Computed values

At the r²SCAN level, niobium impurity at the CSL Σ5 (310)[001] symmetric tilt boundary in fcc iridium (most stable site, one solute atom per 0.94 nm²) shows a smallest Nb-Ir spacing around the Nb solute of 2.64 angstrom, a Q_Bader(Nb solute) of 1.66 e and an atomic volume of the Nb solute (Voronoi) of 14.3 Å^3.